Relaxed structures from a DFT study of C2H5 adsorbed on Ru(0001) precovered with 1.3 cod per nm²

They can include metastable forms and reference structures, such as a clean host or a free molecule. Learned potentials proposed many of the starting structures, and made any amorphous part.

A slab (C18H29Ru100), relaxed in rev-vdW-DF2 with the first 50 atoms held:
147
Lattice="13.5531 0 0 -6.7765 11.7373 0 0 0 25" pbc="T T F"
Ru 0 1.565 6
Ru 2.711 1.565 6
Ru 5.421 1.565 6
Ru 8.132 1.565 6
Ru 10.842 1.565 6
Ru -1.355 3.912 6
Ru 1.355 3.912 6
Ru 4.066 3.912 6
Ru 6.777 3.912 6
Ru 9.487 3.912 6
Ru -2.711 6.26 6
Ru 0 6.26 6
Ru 2.711 6.26 6
Ru 5.421 6.26 6
Ru 8.132 6.26 6
Ru -4.066 8.607 6
Ru -1.355 8.607 6
Ru 1.355 8.607 6
Ru 4.066 8.607 6
Ru 6.776 8.607 6
Ru -5.421 10.955 6
Ru -2.711 10.955 6
Ru 0 10.955 6
Ru 2.711 10.955 6
Ru 5.421 10.955 6
Ru 1.355 0.782 8.138
Ru 4.066 0.782 8.138
Ru 6.777 0.782 8.138
Ru 9.487 0.782 8.138
Ru 12.198 0.782 8.138
Ru 0 3.13 8.138
Ru 2.711 3.13 8.138
Ru 5.421 3.13 8.138
Ru 8.132 3.13 8.138
Ru 10.843 3.13 8.138
Ru -1.355 5.477 8.138
Ru 1.355 5.477 8.138
Ru 4.066 5.477 8.138
Ru 6.777 5.477 8.138
Ru 9.487 5.477 8.138
Ru -2.711 7.825 8.138
Ru 0 7.825 8.138
Ru 2.711 7.825 8.138
Ru 5.421 7.825 8.138
Ru 8.132 7.825 8.138
Ru -4.066 10.172 8.138
Ru -1.355 10.172 8.138
Ru 1.355 10.172 8.138
Ru 4.066 10.172 8.138
Ru 6.777 10.172 8.138
Ru 0 1.567 10.284
Ru 2.704 1.557 10.269
Ru 5.42 1.56 10.27
Ru 8.137 1.562 10.283
Ru 10.841 1.565 10.266
Ru -1.352 3.908 10.268
Ru 1.354 3.908 10.26
Ru 4.071 3.914 10.262
Ru 6.785 3.94 10.264
Ru 9.48 3.912 10.275
Ru -0.002 6.247 10.279
Ru 5.436 6.247 10.271
Ru 8.112 6.249 10.259
Ru -2.697 6.25 10.266
Ru 2.706 6.259 10.261
Ru -4.065 8.605 10.27
Ru -1.355 8.629 10.257
Ru 1.351 8.608 10.274
Ru 4.069 8.611 10.261
Ru 6.783 8.6 10.264
Ru -2.691 10.939 10.269
Ru -0.017 10.941 10.271
Ru 5.413 10.945 10.273
Ru -5.428 10.958 10.278
Ru 2.721 10.953 10.277
Ru 1.343 0.793 12.334
Ru 4.04 0.848 12.321
Ru 9.513 0.816 12.324
Ru 12.212 0.795 12.328
Ru 0.004 3.133 12.341
Ru 2.703 3.094 12.32
Ru 5.382 3.098 12.306
Ru 10.868 3.115 12.325
Ru -1.346 5.442 12.325
Ru 1.359 5.49 12.329
Ru 9.522 5.48 12.346
Ru -2.678 7.816 12.334
Ru 0.052 7.767 12.324
Ru 2.683 7.814 12.309
Ru 8.131 7.869 12.311
Ru 6.809 10.183 12.322
Ru 6.738 0.801 12.354
Ru 8.137 3.103 12.368
Ru 4.037 5.434 12.355
Ru 5.459 7.838 12.354
Ru 1.366 10.118 12.361
Ru -4.088 10.175 12.371
Ru 4.075 10.179 12.406
Ru 6.783 5.478 12.826
Ru -1.341 10.168 12.831
H 7.009 0.731 14.179
H 9.518 5.313 14.209
H 3.962 5.681 14.178
H 5.122 7.639 14.211
H -2.835 7.862 14.176
H 1.363 10.489 14.219
H 8.363 3.36 14.274
C 5.125 5.493 14.314
C 8.369 5.506 14.339
C -2.113 8.774 14.33
H -3.986 9.846 14.268
C -0.506 11.556 14.33
C 7.649 4.25 14.431
C 5.845 6.749 14.389
C -2.856 10.017 14.425
C 0.23 10.308 14.393
C 4.204 10.276 14.562
H 5.206 9.905 14.844
H 9.795 0.368 14.885
H -0.627 7.377 14.933
H 8.756 7.525 14.892
H 3.472 9.533 14.928
H 11.549 0.616 14.961
H 4.803 1.202 14.988
H 4.662 3.53 14.969
C 3.97 11.634 15.212
C 5.256 4.382 15.344
C 8.216 6.66 15.319
C -1.062 8.314 15.329
C 5.244 0.26 15.361
C 6.704 3.935 15.587
C 6.761 7.075 15.564
C 0.06 9.335 15.555
C -2.66 10.982 15.59
H 1.009 8.799 15.711
H 6.722 2.849 15.771
H 6.723 8.159 15.758
H -3.603 11.524 15.762
H 5.75 0.505 16.317
H 4.776 4.695 16.293
H 8.727 6.417 16.273
H -1.549 8.044 16.288
H 3.93 11.562 16.317
H 7.109 4.405 16.5
H 6.359 6.583 16.467
H -0.123 9.921 16.474
H -2.468 10.386 16.5

A slab (C18H29Ru100), relaxed in rev-vdW-DF2 with the first 50 atoms held:
147
Lattice="13.5531 0 0 -6.7765 11.7373 0 0 0 25" pbc="T T F"
Ru 0 1.565 6
Ru 2.711 1.565 6
Ru 5.421 1.565 6
Ru 8.132 1.565 6
Ru 10.842 1.565 6
Ru -1.355 3.912 6
Ru 1.355 3.912 6
Ru 4.066 3.912 6
Ru 6.777 3.912 6
Ru 9.487 3.912 6
Ru -2.711 6.26 6
Ru 0 6.26 6
Ru 2.711 6.26 6
Ru 5.421 6.26 6
Ru 8.132 6.26 6
Ru -4.066 8.607 6
Ru -1.355 8.607 6
Ru 1.355 8.607 6
Ru 4.066 8.607 6
Ru 6.776 8.607 6
Ru -5.421 10.955 6
Ru -2.711 10.955 6
Ru 0 10.955 6
Ru 2.711 10.955 6
Ru 5.421 10.955 6
Ru 1.355 0.782 8.138
Ru 4.066 0.782 8.138
Ru 6.777 0.782 8.138
Ru 9.487 0.782 8.138
Ru 12.198 0.782 8.138
Ru 0 3.13 8.138
Ru 2.711 3.13 8.138
Ru 5.421 3.13 8.138
Ru 8.132 3.13 8.138
Ru 10.843 3.13 8.138
Ru -1.355 5.477 8.138
Ru 1.355 5.477 8.138
Ru 4.066 5.477 8.138
Ru 6.777 5.477 8.138
Ru 9.487 5.477 8.138
Ru -2.711 7.825 8.138
Ru 0 7.825 8.138
Ru 2.711 7.825 8.138
Ru 5.421 7.825 8.138
Ru 8.132 7.825 8.138
Ru -4.066 10.172 8.138
Ru -1.355 10.172 8.138
Ru 1.355 10.172 8.138
Ru 4.066 10.172 8.138
Ru 6.777 10.172 8.138
Ru 9.478 3.914 10.238
Ru 0.004 1.559 10.261
Ru 2.715 1.58 10.273
Ru 5.43 1.584 10.262
Ru 8.131 1.576 10.269
Ru 10.836 1.57 10.274
Ru -1.363 3.919 10.272
Ru 1.364 3.91 10.278
Ru 4.087 3.897 10.266
Ru 6.759 3.905 10.266
Ru -2.704 6.261 10.276
Ru -0.003 6.277 10.266
Ru 2.703 6.271 10.275
Ru 5.427 6.258 10.263
Ru 8.144 6.264 10.261
Ru -4.07 8.615 10.278
Ru -1.332 8.603 10.262
Ru 1.341 8.6 10.28
Ru 4.066 8.608 10.275
Ru 6.777 8.604 10.268
Ru 5.424 10.947 10.28
Ru -5.427 10.952 10.264
Ru -2.721 10.956 10.263
Ru 0.003 10.955 10.276
Ru 2.722 10.956 10.268
Ru 1.37 0.763 12.315
Ru 4.013 0.785 12.347
Ru 9.468 0.768 12.32
Ru 0.017 3.103 12.335
Ru 2.66 3.126 12.326
Ru 8.216 3.115 12.323
Ru 4.07 5.476 12.349
Ru 9.506 5.47 12.315
Ru -2.77 7.816 12.324
Ru 2.786 7.82 12.328
Ru 8.158 7.813 12.328
Ru 5.41 7.852 12.322
Ru -1.389 10.143 12.335
Ru 6.788 10.146 12.338
Ru -4.099 10.189 12.326
Ru 4.083 10.161 12.336
Ru 6.835 0.811 12.359
Ru 12.185 0.783 12.35
Ru 10.883 3.096 12.384
Ru -1.404 5.517 12.37
Ru 1.393 5.492 12.352
Ru 6.815 5.497 12.354
Ru 1.391 10.18 12.368
Ru 5.437 3.123 12.819
Ru 0.002 7.83 12.836
C 12.054 2.376 14.087
H 4.226 0.612 14.185
H 6.531 0.655 14.22
H 12.251 1.24 14.238
H -1.082 5.336 14.229
H 1.202 5.308 14.184
H 4.385 5.574 14.246
H 6.648 5.623 14.196
H -1.232 10.283 14.184
C 4.642 1.704 14.324
H -0.439 2.804 14.256
C 6.25 4.521 14.321
C 0.788 6.405 14.332
C -0.812 9.2 14.339
H 1.065 10.267 14.267
C 6.091 1.717 14.39
C 4.801 4.51 14.409
C -0.66 6.402 14.4
C 0.636 9.21 14.429
H 8.202 3.92 14.908
H 2.706 2.276 14.978
H 2.725 6.993 14.978
H -2.764 8.622 14.953
C 3.742 2.374 15.35
C 7.176 3.838 15.315
C -1.733 8.524 15.342
H 10.295 2.238 15.362
C 11.262 2.762 15.352
H 11.054 3.842 15.379
C 1.691 7.073 15.358
C 6.84 2.36 15.554
C 4.065 3.857 15.575
C -1.416 7.039 15.563
C 1.371 8.555 15.593
H 7.774 1.801 15.724
H -2.36 6.491 15.712
H 3.127 4.405 15.757
H 2.311 9.101 15.769
H 3.782 1.813 16.305
H 11.815 2.489 16.27
H 7.181 4.401 16.27
H 1.662 6.509 16.312
H -1.712 9.078 16.302
H 6.233 2.24 16.468
H 4.678 3.989 16.485
H -0.82 6.898 16.483
H 0.757 8.682 16.503

A slab (C18H29Ru100), relaxed in rev-vdW-DF2 with the first 50 atoms held:
147
Lattice="13.5531 0 0 -6.7765 11.7373 0 0 0 25" pbc="T T F"
Ru 0 1.565 6
Ru 2.711 1.565 6
Ru 5.421 1.565 6
Ru 8.132 1.565 6
Ru 10.842 1.565 6
Ru -1.355 3.912 6
Ru 1.355 3.912 6
Ru 4.066 3.912 6
Ru 6.777 3.912 6
Ru 9.487 3.912 6
Ru -2.711 6.26 6
Ru 0 6.26 6
Ru 2.711 6.26 6
Ru 5.421 6.26 6
Ru 8.132 6.26 6
Ru -4.066 8.607 6
Ru -1.355 8.607 6
Ru 1.355 8.607 6
Ru 4.066 8.607 6
Ru 6.776 8.607 6
Ru -5.421 10.955 6
Ru -2.711 10.955 6
Ru 0 10.955 6
Ru 2.711 10.955 6
Ru 5.421 10.955 6
Ru 1.355 0.782 8.138
Ru 4.066 0.782 8.138
Ru 6.777 0.782 8.138
Ru 9.487 0.782 8.138
Ru 12.198 0.782 8.138
Ru 0 3.13 8.138
Ru 2.711 3.13 8.138
Ru 5.421 3.13 8.138
Ru 8.132 3.13 8.138
Ru 10.843 3.13 8.138
Ru -1.355 5.477 8.138
Ru 1.355 5.477 8.138
Ru 4.066 5.477 8.138
Ru 6.777 5.477 8.138
Ru 9.487 5.477 8.138
Ru -2.711 7.825 8.138
Ru 0 7.825 8.138
Ru 2.711 7.825 8.138
Ru 5.421 7.825 8.138
Ru 8.132 7.825 8.138
Ru -4.066 10.172 8.138
Ru -1.355 10.172 8.138
Ru 1.355 10.172 8.138
Ru 4.066 10.172 8.138
Ru 6.777 10.172 8.138
Ru -0.02 1.554 10.263
Ru 2.735 1.574 10.274
Ru 5.428 1.579 10.273
Ru 8.128 1.572 10.267
Ru 10.857 1.551 10.261
Ru -1.345 3.897 10.282
Ru 1.359 3.903 10.286
Ru 4.084 3.907 10.265
Ru 6.761 3.895 10.276
Ru 9.496 3.915 10.282
Ru -2.709 6.267 10.266
Ru -0.002 6.276 10.269
Ru 2.71 6.26 10.262
Ru 5.43 6.256 10.268
Ru 8.142 6.258 10.283
Ru -4.066 8.61 10.267
Ru -1.358 8.612 10.255
Ru 1.349 8.606 10.275
Ru 4.079 8.61 10.267
Ru 6.783 8.602 10.27
Ru 0 10.939 10.257
Ru -5.425 10.95 10.263
Ru -2.708 10.958 10.268
Ru 2.716 10.952 10.256
Ru 5.433 10.977 10.269
Ru 4.035 0.727 12.321
Ru 9.487 0.723 12.334
Ru 1.385 0.777 12.344
Ru 0.016 3.173 12.326
Ru -1.379 5.46 12.311
Ru 4.112 5.518 12.35
Ru 6.813 5.537 12.328
Ru 9.514 5.487 12.336
Ru -2.722 7.829 12.331
Ru 5.443 7.83 12.322
Ru 8.139 7.813 12.335
Ru 2.766 7.853 12.312
Ru -1.351 10.136 12.325
Ru 4.04 10.128 12.317
Ru -4.021 10.164 12.32
Ru 1.336 10.166 12.311
Ru 6.795 0.743 12.351
Ru 2.733 3.107 12.359
Ru 8.124 3.18 12.354
Ru 10.875 3.16 12.372
Ru 1.297 5.493 12.353
Ru 0.048 7.795 12.409
Ru 6.783 10.138 12.372
Ru 12.211 0.781 12.829
Ru 5.442 3.131 12.828
H 1.404 0.57 14.198
H 6.973 0.843 14.21
H 9.422 0.948 14.17
H 8.06 2.874 14.245
H 10.591 2.929 14.242
H 2.739 3.448 14.213
H 3.838 5.449 14.173
C 0.255 0.768 14.337
C 10.575 0.769 14.318
C 6.229 1.738 14.34
C 4.588 4.547 14.318
H 1.061 5.777 14.268
C 0.667 6.87 14.269
H 7.03 10.353 14.251
C 11.296 2.024 14.406
C 6.928 3.008 14.423
C 3.881 3.284 14.387
C 6.309 11.248 14.406
H 2.622 7.824 14.675
H -0.305 6.727 14.776
H 4.727 0.354 14.934
H 3.332 10.528 14.931
H 0.689 2.755 14.957
H 6.049 5.944 14.975
C 1.63 7.665 15.153
C 5.171 1.286 15.332
C 0.114 1.895 15.347
C 5.611 5 15.347
C 3.923 11.374 15.326
H 1.222 8.664 15.368
C -1.336 2.338 15.582
C 4.062 2.322 15.56
C 6.735 3.98 15.583
C 5.368 10.914 15.56
H 3.112 1.795 15.742
H 7.679 4.521 15.75
H 5.378 9.824 15.716
H -1.357 3.423 15.767
H 1.827 7.149 16.113
H 5.651 1.01 16.293
H 0.595 1.607 16.305
H 5.098 5.249 16.298
H 3.443 11.667 16.282
H 11.804 1.857 16.486
H 4.263 2.917 16.468
H 6.543 3.392 16.499
H 5.778 11.366 16.481

A slab (C18H29Ru100), relaxed in rev-vdW-DF2 with the first 50 atoms held:
147
Lattice="13.5531 0 0 -6.7765 11.7373 0 0 0 25" pbc="T T F"
Ru 0 1.565 6
Ru 2.711 1.565 6
Ru 5.421 1.565 6
Ru 8.132 1.565 6
Ru 10.842 1.565 6
Ru -1.355 3.912 6
Ru 1.355 3.912 6
Ru 4.066 3.912 6
Ru 6.777 3.912 6
Ru 9.487 3.912 6
Ru -2.711 6.26 6
Ru 0 6.26 6
Ru 2.711 6.26 6
Ru 5.421 6.26 6
Ru 8.132 6.26 6
Ru -4.066 8.607 6
Ru -1.355 8.607 6
Ru 1.355 8.607 6
Ru 4.066 8.607 6
Ru 6.776 8.607 6
Ru -5.421 10.955 6
Ru -2.711 10.955 6
Ru 0 10.955 6
Ru 2.711 10.955 6
Ru 5.421 10.955 6
Ru 1.355 0.782 8.138
Ru 4.066 0.782 8.138
Ru 6.777 0.782 8.138
Ru 9.487 0.782 8.138
Ru 12.198 0.782 8.138
Ru 0 3.13 8.138
Ru 2.711 3.13 8.138
Ru 5.421 3.13 8.138
Ru 8.132 3.13 8.138
Ru 10.843 3.13 8.138
Ru -1.355 5.477 8.138
Ru 1.355 5.477 8.138
Ru 4.066 5.477 8.138
Ru 6.777 5.477 8.138
Ru 9.487 5.477 8.138
Ru -2.711 7.825 8.138
Ru 0 7.825 8.138
Ru 2.711 7.825 8.138
Ru 5.421 7.825 8.138
Ru 8.132 7.825 8.138
Ru -4.066 10.172 8.138
Ru -1.355 10.172 8.138
Ru 1.355 10.172 8.138
Ru 4.066 10.172 8.138
Ru 6.777 10.172 8.138
Ru 2.719 1.571 10.243
Ru -1.35 8.604 10.249
Ru 0.015 1.572 10.277
Ru 5.416 1.577 10.256
Ru 8.113 1.574 10.252
Ru 10.848 1.561 10.266
Ru -1.358 3.91 10.27
Ru 1.366 3.911 10.29
Ru 4.058 3.907 10.28
Ru 6.77 3.912 10.292
Ru 9.488 3.907 10.275
Ru -2.708 6.274 10.273
Ru 0 6.261 10.271
Ru 2.704 6.271 10.281
Ru 5.427 6.262 10.263
Ru 8.126 6.259 10.278
Ru -4.047 8.604 10.272
Ru 1.362 8.618 10.28
Ru 4.068 8.631 10.268
Ru 6.773 8.617 10.281
Ru -2.709 10.942 10.267
Ru 2.733 10.949 10.263
Ru 5.401 10.947 10.274
Ru -5.43 10.964 10.28
Ru 0.002 10.966 10.272
Ru 1.373 0.784 12.346
Ru 4.088 0.758 12.323
Ru 6.758 0.768 12.308
Ru 8.179 3.118 12.319
Ru -0.047 3.159 12.321
Ru 10.85 3.154 12.326
Ru 9.497 5.425 12.312
Ru -1.343 5.47 12.331
Ru 1.317 5.505 12.331
Ru 4.045 5.482 12.31
Ru 6.796 5.476 12.337
Ru -0.031 7.821 12.329
Ru -4.093 10.193 12.316
Ru -1.319 10.171 12.317
Ru 1.288 10.171 12.322
Ru 6.835 10.189 12.322
Ru 9.46 0.804 12.353
Ru 12.228 0.791 12.374
Ru -2.745 7.825 12.408
Ru 2.656 7.848 12.371
Ru 5.462 7.846 12.351
Ru 8.179 7.839 12.355
Ru 2.697 3.157 12.471
Ru 5.459 3.167 12.477
Ru 4.064 10.18 12.827
H 4.176 0.37 14.223
H 11.906 0.913 14.246
H 9.635 0.958 14.191
H 3.964 5.803 14.247
H 2.956 7.731 14.242
H 5.286 7.687 14.178
C 2.64 1.991 14.336
H 8.537 7.649 14.258
C -3.861 7.781 14.27
C 4.858 8.778 14.324
C 3.257 11.592 14.323
H 1.722 1.334 14.37
C 5.535 4.244 14.376
H 6.448 4.902 14.415
C 3.409 8.786 14.406
C 4.706 11.581 14.403
C 5.868 2.859 14.595
C 2.309 3.368 14.607
H 6.951 2.695 14.711
H 1.228 3.533 14.729
H -3.561 6.829 14.746
H -3.96 9.916 14.772
C 3.812 1.215 14.91
H 6.802 9.373 14.934
H 1.31 11.008 14.946
C 4.355 4.999 14.956
C -3.587 8.964 15.202
C 5.775 9.452 15.335
C 2.342 10.919 15.334
H -2.507 9.088 15.373
C 5.075 1.889 15.457
C 3.107 4.3 15.502
C 2.665 9.437 15.57
C 5.445 10.932 15.57
H 3.4 0.58 15.723
H 5.758 1.056 15.701
H 1.726 8.887 15.736
H 6.381 11.484 15.748
H 2.422 5.117 15.791
H 4.755 5.65 15.763
H -4.086 8.835 16.183
H 5.769 8.888 16.29
H 2.364 11.482 16.289
H 4.843 2.37 16.424
H 3.358 3.782 16.445
H 3.272 9.31 16.484
H 4.831 11.056 16.48
